First-principles data

Calculations on interstitially incorporated O close to where the SiO2 film meets the 4H-SiC(11-20) substrate (3.5 Å into the amorphous SiO2 from interface 1, bonded to 1 O + 1 Si at charge +1, bonded to 2 Si at charge -2) with TASK (remark: one site in one model; a metastable level in HSE06; the defect moves or rebonds away from this site; not converged with the cell's size; the same calculation in HSE06 missed its lab check) yield a thermodynamic charge-state transition energy (0/-1) measured from the valence band top of 4H-SiC of 1.42 eV.